[r2SCAN on r2SCAN+rVV10 geometries] OH-covered 4H-SiC (0001) face (one OH per topmost silicon atom), F atom (bonded to Hf; accepting an H bond from O; one of 3 alike) of intact adsorbed HfF4, at a coverage of 1.02/nm² (remark: an idealized termination): net Bader charge of the fluorine atom in the ground state = -0.73 e, Bader charge on F in the core-hole state, including the charge of the hole = 0.02 e, adsorbate's uptake of Bader electrons in response to core ionisation (overstates the charge transfer) = 0.14
[transition-state theory on r2SCAN+rVV10] bare Ru(0001) surface, reaction Hf(NEtMe)4 → Hf(NEtMe)3* + NEtMe* (Hf(NEtMe)4 = tetrakis(ethylmethylamido)hafnium) at a full inhibitor layer of butylphosphonic acid (bound by BuPO3H2 → PC4H10O3* + ½ H2; 5.7 per nm²), in-plane cell area 1.57 nm², pressure of the gas 10 Pa (remark: not checked against measurements; a surface atom is drawn up, over an unknown barrier; from a constrained structure, not a true saddle; the final products' energy is unknown; the reference layer relaxed to a lower form; the top may be a constrained point on the way into the layer; with estimated vibrations): log10 of the site-normalised net rate (s⁻¹) at 150 °C, parallel reactions not considered = -84.6, log10 of the site-normalised net rate (s⁻¹) at 250 °C, parallel reactions not considered = -69.7, log10 of the site-normalised net rate (s⁻¹) at 350 °C, parallel reactions not considered = -59.6
[RPBE//rev-vdW-DF2] reaction 3 Al(CH3CH(CH2)CH3)3(g) + 4 Ti(CH3)Cl3(g) → Al3Ti(s) + 3 TiCl4(g) + 5/2 CH3CH(CH3)CH3(g) + 13/2 CH3C(CH2)CH3(g) + 4 CH4(g) (remark: this method missed its lab check, putting depositions too far uphill): reaction energy (electronic) = -3.42 eV, reaction free energy ΔG(T = 200 °C, pi = 1 bar for each gas) = -9.42 eV, reaction free energy ΔG(T = 300 °C, pi = 1 bar for each gas) = -10.60 eV, reaction free energy ΔG(T = 400 °C, pi = 1 bar for each gas) = -11.76 eV
[ωB97M-V//ωB97X-D3(BJ)] gas-phase dissociation Sc(OMe)3⁻ → Sc(OMe)2 + OCH3⁻ (remark: not checked against measurements): dissociation energy at 0 K = 3.56 eV
[DFT-PBEsol] an NbOI2-type monolayer of NbOBr2, at +2% biaxial strain, relaxed from a polar start (remark: not checked against measurements): valence band edge Ev relative to the vacuum above the top surface = -5.580 eV, conduction band minimum relative to the top vacuum level = -4.686 eV
[DFT (r2SCAN)] iridium in Fm-3m, freestanding nanowire (growth direction [100], diameter 0.84 nm), 15 atoms per period (remark: the relaxation wasn't fully converged; magnetic here, unlike the bulk, perhaps spuriously): average bond length change upon relaxation from the ideal cut = -2.3 %, maximum internuclear distance across the wire = 7.8 Å
[ωB97M-V//ωB97X-D3(BJ)] gas-phase dissociation GaCl2(OiPr)⁺ → GaCl2⁺ + OiPr (remark: not checked against measurements; the ion is at best metastable): dissociation energy at 0 K = 2.18 eV
[r2SCAN-D4//ωB97X-D3(BJ)] Cl-atom loss on electron ionization of gaseous ZrFCl₃ (products: ZrFCl₂⁺ + Cl + 2 e⁻) (remark: not checked against measurements): thermochemical threshold at 0 K = 12.81 eV
[hybrid DFT (HSE06)] amorphous InGaZnO4, O vacancy holding one H (charge 0; as H on metal; the missing O was bonded to 2 In, 1 Ga and 1 Zn; nearest metals In at 1.9 Å, In at 2.1 Å, Zn at 2.2 Å, Ga at 3.3 Å and Ga at 3.4 Å) (remark: not checked against measurements; a learned potential made the glass; it may ionize in a larger cell): energy with respect to the mean of the two adjacent charge states (positive means this state is never stable) = 0.79 eV
[r2SCAN with HSE06 band edges + a polaron self-interaction correction] ferroelectric lithium niobate in R3c, Al on the Li site (Al_{Li}) (remark: such peaks were too low in GaN): emission peak energy for radiative hole capture in charge state +1 = 3.82 eV
[LAK + Landauer transport] C interstitial at the Σ5 (210)[001] symmetric tilt GB of L12 Al₃Sc, 0.89 solute atoms/nm² (remark: the same calculation in r2SCAN missed its lab check on pure metals' clean boundaries): excess specific resistance relative to the clean boundary = 0.26 fΩ m², resistance-area product = 1.83 fΩ m², 1 − T̄ (T̄ = mean electron transmission probability) = 51.3 %, conductance per area from the Landauer formula = 0.2799 ×10¹⁵ S/m²
[B2GP-PLYP-D3(BJ)//ωB97X-D3(BJ)] appearance of F⁺ from gaseous MoF₄Cl₂ under electron impact (co-products: MoF₃Cl₂ + 2 e⁻) (remark: not checked against measurements): thermochemical threshold at 0 K = 20.71 eV
[PBE0-D3(BJ)//ωB97X-D3(BJ)] gas-phase dissociative ionization e⁻ + Ni(EtCp)H → Ni(EtCp)⁺ + H + 2 e⁻ (remark: not checked against measurements; a ground state's spin is unsure): thermochemical threshold at 0 K = 9.38 eV
[ωB97M-V//ωB97X-D3(BJ)] unimolecular decomposition of the isolated Ni(CO)₃(OH₂) cation to Ni(CO)₃ + H₂O⁺ (remark: not checked against measurements; the double hybrid and the other functionals disagree): dissociation energy at 0 K = 5.88 eV
[ωB97M-V//ωB97X-D3(BJ)] cleavage of free Sc(NH₂)₂⁺ into Sc(NH₂) and NH₂ with the charge remaining on Sc(NH₂) (remark: not checked against measurements; unsure, as CCSD(T) disagrees): dissociation energy at 0 K = 4.15 eV
[PBE0-D3(BJ)//ωB97X-D3(BJ)] bimolecular gas-phase exchange Ir(CH₂CHCH₂)(CO)₃ + AlCl₃ → IrCl(CO)₃ + Al(CH₂CHCH₂)Cl₂ (remark: not checked against measurements): molar reaction enthalpy ΔrH at T = 298 K = 79.3 kJ mol⁻¹
[CCSD(T)//ωB97X-D3(BJ)] gas-phase dissociative ionization e⁻ + TeMe(CF3) → TeMe⁺ + CF3 + 2 e⁻ (remark: not checked against measurements): thermochemical threshold at 0 K = 10.57 eV
[rev-vdW-DF2] Cl adatom on a bare Ta(110) slab, surface coverage 0.81 /nm²: min. d(Cl–Ta), adsorbate Cl to surface Ta = 2.55 Å
[DFT (r2SCAN)] amorphous In2O3, O atom (bonded to 4 In; 2.83 Å from the defect) at interstitial H (charge +1; as a hydroxyl; nearest metals In at 2.6 Å, In at 2.6 Å, In at 2.7 Å, In at 3.1 Å and In at 3.3 Å) (remark: such values missed their lab check; a learned potential made the glass): C_Q(¹⁷O) = -2.89 MHz, quadrupolar asymmetry = 0.15
[DFT-PBEsol] Cl on O's site in a stack of amorphous SiO2 between W(110) electrodes with 1.8 more O per nm², 2.2 Å from the electrode's outer plane at interface 1, at a site bonded to 1 Si + 2 W, 8.8×10¹³ per cm² (remark: one site in one model; the defect moves or rebonds away from this site; not checked against measurements): formation energy with EF at the electrode Fermi level, relative to Cl₂ and O₂ molecules = 1.28 eV
[PBEsol ΔSCF on r2SCAN+rVV10 geometries] surface-hydroxylated m-ZrO₂(-111) (4.5 OH_br/nm²), surface Zr atom (bonded to 6 O, and to N of the adsorbate; 1.5 Å below the adsorbate-free surface's top heavy atom; one of 2 alike) beside the adsorbed product of the step O-H* + Hf(NMe2)4 → O-Hf(NMe2)3* + HNMe2, at a coverage of 0.75/nm² (remark: its lab check passed, but had no case like this; the product may have lower forms; less sure for a transition metal in a compound): Zr 3d5/2 chemical shift referenced to the substrate's own Zr 3d5/2 line = -0.08 eV
[optB88-vdW//rev-vdW-DF2] CH₂CH* → CH₂* + CH* on Ni/Si-terminated NiSi(111) (remark: not checked against measurements): ΔE_rxn (species adsorbed separately) = 0.40 eV
[r2SCAN-D4//ωB97X-D3(BJ)] the gas-phase dissociative ionization e⁻ + FSO3H → SO2F + OH⁺ + 2 e⁻, parent molecule: fluorosulfonic acid (remark: not checked against measurements): thermochemical threshold at 0 K = 16.65 eV
[optB88-vdW//rev-vdW-DF2] the reaction Mo(N(CH3)2)3(NH)* → Mo(HN(CH3)2)(N(CH3)2)2N* on Mo/N-terminated β-Mo2N(001) (remark: this method puts whole depositions too far uphill): ΔE_rxn (species adsorbed separately) = 0.05 eV
[PBE0-D3(BJ)//ωB97X-D3(BJ)] gaseous SiBr(NMe2)3, name: bromotris(dimethylamino)silane (remark: not checked against measurements; the ion is at best metastable; a dipole-bound anion wouldn't show in this basis): adiabatic EA = -0.59 eV
[optB86b-vdW] a parallel bilayer of MoSi2N4 sliding from AbBcBbA BcCaCcB to AbBcBbA CaAbAaC stacking, sites lettered from the bottom, anions in capitals (remark: not checked against measurements): a (fixed at the monolayer value) = 2.903 Å, change in the electrostatic potential jump, upper minus lower vacuum = -274.3 mV, reversible 2D polarisation P⊥ (half the absolute change in perpendicular dipole moment per unit area) = 1.214 pC/m, 2D elastic coefficient C11 for an individual layer = 539.1 N/m, 2D elastic coefficient C12 for an individual layer = 155.6 N/m
[DFT (r2SCAN)] Y,Mo-codoped polar orthorhombic ZrO₂ (Pca2₁) with 12.5% Y and 6.25% Mo on the cation sites, σ = 0, one Zr₂₆Y₄Mo₂O₆₄ SQS supercell, coherent polarization reversal with polar/spacer layer exchange (remark: the same calculation in r2SCAN+rVV10 missed its lab check; real films switch at far lower fields): intrinsic switching field from the maximum slope of the energy path, forward = 6.1 MV/cm, intrinsic coercive field from the maximum slope of the switching path, backward = 6.2 MV/cm
[HSE06 (partly with r2SCAN force constants) + T-matrix and Boltzmann transport] beta-Ga2O3 in C2/m, Ge on Ga's site, tetrahedral Ga site, charge +1, no free-carrier scattering, 1e20 defects/cm³, averaged over directions (remark: the same calculation in r2SCAN missed its lab check on dopants that give free carriers; the defect's scattering is probably a little low): thermal conductivity (lattice part, 200 K) = 26.1 W/mK, thermal conductivity (lattice part, 400 K) = 11.4 W/mK, thermal conductivity (lattice part, 600 K) = 7.42 W/mK
[DFT-PBEsol] a single Mo adatom on bare GaAs(110), including any reaction with the surface (remark: the same calculation in r2SCAN+rVV10 missed its lab check; it reacts with the surface, and a lower structure may well be missing): atomic binding energy to the surface, referenced to the atom in vacuum (positive if bound) = 3.81 eV
[r2SCAN-D4//ωB97X-D3(BJ)] an intermediate of the gas-phase ligand exchange InCl3 + AlI3 → InCl2I + AlClI2, singlet, with both the old and the new bonds (remark: not checked against measurements): relative enthalpy ΔH at 298 K (isolated reactants taken as zero) = -125.6 kJ mol⁻¹
[harmonic transition-state theory on rev-vdW-DF2] surface dissociation step CH₃N(C)CH₂CH₂NCH₃* + * → CH₃N(C)CH₂CH₂NCH₂* + H* on Al/Ni-terminated NiAl(110) (remark: this method missed its lab check on barriers): base-10 logarithm of the forward reaction rate constant in s⁻¹ at 200 °C = 5.0, base-10 logarithm of the forward reaction rate constant in s⁻¹ at 300 °C = 6.3, base-10 logarithm of the forward reaction rate constant in s⁻¹ at 400 °C = 7.3, log10 of the reverse reaction rate per site in s⁻¹ at unit coverages and 300 °C = 6.1
[scalar-relativistic LDA] Re + Bi system (two neutral atoms in free space), lowest electronic state found, relative to the separated-atom limit (remark: not checked against measurements): E_int at R = 0.45 Å = 8118.4 eV, E_int at R = 0.5 Å = 5630.8 eV, E_int at R = 0.6 Å = 2923.4 eV, E_int at R = 0.7 Å = 1634.8 eV, E_int at R = 0.8 Å = 955.3 eV, E_int at R = 0.9 Å = 578.7 eV